{"compound": "Ba4Lu6O13", "space_group": "Iba2", "method": "DFT-r2SCAN", "static dielectric constant": 17.1}